Calculated properties

## 2H-AlN, pair made of a B substitutional on Al and a Ca substitutional on Al, charge -1, Cs symmetry, local vibrational mode: the 2nd highest of 3
r²SCAN results
remark: may lie within the host's longitudinal optical band
Δω_harm (¹¹B→¹⁰B at defect B): 18.5 cm-1

## α-quartz GeO2, pair made of a Si substitutional on Ge and a Si substitutional on Ge, charge 0, C1 symmetry, local vibrational mode: the 2nd highest of 16
r²SCAN results
remark: its lab check passed, but had no case like this
harmonic frequency shift Δω of the defect with a ³⁰Si–³⁰Si pair relative to ²⁸Si–²⁸Si: -4.2 cm-1

## cubic Y2O3 (space group Ia-3, no. 206), pair made of a N substitutional on O and a Si substitutional on Y, charge +3, C1 symmetry, local vibrational mode: the 4th highest of 5
r²SCAN results
remark: its lab check passed, but had no case like this
change in harmonic vibrational frequency on ¹⁵N labelling of the ¹⁴N atom of the defect: -0.6 cm-1
Δω_harm (²⁸Si→³⁰Si at defect Si): -4.4 cm-1

## zinc-blende BN, B self-interstitial, charge 0, C2v symmetry, local vibrational mode: the 3rd highest of 3
r²SCAN results
remark: may lie within the host's longitudinal optical band
Δω_harm (¹¹B→¹⁰B at defect B): 30.7 cm-1

## zinc-blende GaAs, pair made of a Mg substitutional on Ga and a N substitutional on As, charge -1, C3v symmetry, local vibrational mode: the highest of 3, 2-fold degenerate
r²SCAN results
change in harmonic vibrational frequency on ¹⁵N labelling of the ¹⁴N atom of the defect: -15.4 cm-1

## hexagonal La2O3 (space group P-3m1, no. 164), pair made of a H interstitial defect and a H interstitial defect, charge 0, C2h symmetry, local vibrational mode: the 2nd highest of 4, mainly a rattling of the whole H2 molecule
r²SCAN results
deuterium isotope shift of the vibrational frequency in the harmonic approximation (both defect H atoms replaced by D): -217.3 cm-1
ratio of harmonic wavenumbers before and after replacing both H atoms in the defect with deuterium: 1.368

## 3C-SiC (space group F-43m), interstitial N, 3C polytype, charge 0, C2v symmetry, local vibrational mode: the highest of 4, mainly a stretch of C-N
r²SCAN results
change in harmonic vibrational frequency on ¹⁵N labelling of the ¹⁴N atom of the defect: -20.0 cm-1
harmonic wavenumber shift on replacing ¹²C with ¹³C at a neighboring site 1.39 Å from the defect N atom: -26.9 cm-1

## β-Si3N4, pair made of a B substitutional on Si and a P substitutional on Si, charge +1, C1 symmetry, local vibrational mode: the 2nd highest of 2 found about its light atoms, in a phonon gap
r²SCAN results
remark: its lab check passed, but had no case like this; the defect has a further local mode, which wasn't calculated; may lie within the host's longitudinal optical band
Δω_harm (¹¹B→¹⁰B at defect B): 2.7 cm-1
harmonic wavenumber shift Δν for ¹⁵N-for-¹⁴N substitution at one nitrogen atom 1.65 Å from the defect's phosphorus: -7.1 cm-1

## α-Al2O3, pair made of a Hf substitutional on Al and the O self-interstitial, charge -1, C1 symmetry, local vibrational mode: the highest of 3
r²SCAN results
remark: its lab check passed, but had no case like this
isotopic shift in harmonic frequency when the defect's ¹⁶O is replaced by ¹⁸O: -17.1 cm-1

## zinc-blende SiGe, pair made of a C substitutional on Si and a vacant Si site, an ordered alloy, charge +1, Cs symmetry, local vibrational mode: the highest of 3
r²SCAN results
remark: the cell may be too small; may depend on the cell's size and k-points
harmonic vibrational frequency shift on substituting ¹³C for the defect's ¹²C: -19.9 cm-1

## wurtzite ZnO (space group P63mc), Ag on Zn's site next to interstitial Li, charge +1, Cs symmetry, local vibrational mode: the highest of 5
r²SCAN results
remark: its lab check passed, but had no case like this
change in harmonic vibrational wavenumber on substituting ⁶Li for ⁷Li in the defect: 41.3 cm-1

## cubic Sc2O3, pair made of a F substitutional on O and a H interstitial defect, charge 0, C1 symmetry, local vibrational mode: the highest of 3
r²SCAN results
H→D isotope shift of the defect's harmonic vibrational frequency: -397.3 cm-1
ν(H)/ν(D) (harmonic, H → D at the defect): 1.397

## bixbyite In2O3, pair made of a Ti substitutional on In and the O self-interstitial, charge -1, C1 symmetry, local vibrational mode: the 3rd highest of 4
r²SCAN results
remark: its lab check passed, but had no case like this
isotopic shift in harmonic frequency when the defect's ¹⁶O is replaced by ¹⁸O: -4.1 cm-1

## HfO2 (space group Pca21), Sc on Hf's site next to interstitial H, charge -2, C1 symmetry, local vibrational mode: the highest of 3
r²SCAN results
H→D isotope shift of the defect's harmonic vibrational frequency: -447.6 cm-1
ν(H)/ν(D) (harmonic, H → D at the defect): 1.400

## wurtzite GaN, pair made of a B substitutional on Ga and a F interstitial defect, charge 0, C1 but nearly Cs symmetry, local vibrational mode: the 7th highest of 7, in a phonon gap
r²SCAN results
remark: its lab check passed, but had no case like this
Δω_harm (¹¹B→¹⁰B at defect B): 1.2 cm-1
harmonic wavenumber shift Δν for ¹⁵N-for-¹⁴N substitution at one nitrogen atom 2.00 Å from the defect's fluorine: -4.1 cm-1

## β-Ga2O3 (space group C2/m, no. 12), pair made of a N substitutional on O and a Si substitutional on Ga, charge 0, at a 4-fold site of O and a 4-fold site of Ga, Cs symmetry, local vibrational mode: the highest of 4, shared by the defect's N and Si
r²SCAN results
remark: its lab check passed, but had no case like this
Δω_harm (²⁸Si→³⁰Si at defect Si): -6.8 cm-1
change in harmonic vibrational frequency on ¹⁵N labelling of the ¹⁴N atom of the defect: -20.4 cm-1

## zinc-blende InP (space group F-43m, no. 216), pair made of a C substitutional on P and a Si substitutional on In, charge 0, C3v symmetry, local vibrational mode: the 5th highest of 6 found about its light atoms, in a phonon gap
r²SCAN results
remark: its lab check passed, but had no case like this; further local modes may be missing
harmonic vibrational frequency shift on substituting ¹³C for the defect's ¹²C: -0.6 cm-1
Δω_harm (²⁸Si→³⁰Si at defect Si): -2.2 cm-1

## diamond-cubic Ge (space group Fd-3m, no. 227), pair made of substitutional C and a F interstitial defect, at the measured lattice, charge +1, Cs symmetry, local vibrational mode: the highest of 4
r²SCAN results
harmonic vibrational frequency shift on substituting ¹³C for the defect's ¹²C: -20.1 cm-1

## rhombohedral LaAlO3 (space group R-3c), Hf on Al's site next to N on O's site, charge 0, C1 symmetry, local vibrational mode: the only one found about its light atoms, an asymmetric Al-N-Hf stretch
r²SCAN results
remark: its lab check passed, but had no case like this; the structure changed as it relaxed
change in harmonic vibrational frequency on ¹⁵N labelling of the ¹⁴N atom of the defect: -24.3 cm-1

## HfZrO4 (space group Pc), C on O's site next to Ga on Hf's site, polar orthorhombic phase, Hf and Zr in alternate (001) planes, charge +3, at a 3-fold site of O, C1 symmetry, local vibrational mode: the 4th highest of 4
r²SCAN results
remark: its lab check passed, but had no case like this; the structure may be metastable in r2SCAN; may lie within the host's longitudinal optical band
harmonic vibrational frequency shift on substituting ¹³C for the defect's ¹²C: -4.6 cm-1

## cubic diamond (C), pair made of the C self-interstitial and the C self-interstitial, charge -1, C1 symmetry, local vibrational mode: the 6th highest of 9 found about its light atoms
r²SCAN results
Δω_harm (¹²C→¹³C at both defect C atoms): -2.5 cm-1

## 3C-GaP, pair made of a N substitutional on P and a vacant Ga site, charge -3, C3v symmetry, local vibrational mode: the highest of 2, 2-fold degenerate
r²SCAN results
change in harmonic vibrational frequency on ¹⁵N labelling of the ¹⁴N atom of the defect: -19.9 cm-1

## zircon-type HfSiO4, pair made of a F substitutional on O and a vacant Hf site, charge -1, C1 symmetry, local vibrational mode: the highest of 3 found about its light atoms, mainly a stretch of Si-F, in a phonon gap
r²SCAN results
remark: its lab check passed, but had no case like this
isotopic shift Δν in the harmonic approximation (³⁰Si relative to ²⁸Si at a site 1.61 Å from the F of the defect): -9.9 cm-1